Computed values

Task: estimate the r²SCAN + spin-orbit coupling result for free carriers (electrons) in Ba3AsN (P6_3/mmc) (remark: The undoped crystal's own electrons and holes change the coefficient by 10 μV/K or more up to 10¹⁸ per cm³ at 900 K, and the second set's often at heavier doping and lower temperature too. Those values hang on the gap, and on giving electrons and holes the same relaxation time. r2SCAN usually makes a gap too narrow. HSE06 gives these bands a gap of 1.40 eV).
Answer: Seebeck coefficient at 300 K (doping 1e+18 per cm³) -448 μV/K, Seebeck coefficient at 300 K (doping 1e+19 per cm³) -257 μV/K, Seebeck coefficient at 300 K (doping 1e+20 per cm³) -103 μV/K and Seebeck coefficient at 300 K (doping 1e+21 per cm³) -37 μV/K

Task: estimate the r²SCAN+rVV10 result for Sb2S3 (antimony sulfide) (C2/m) (remark: without LO-TO splitting).
Answer: highest zone-center phonon frequency 340 cm⁻¹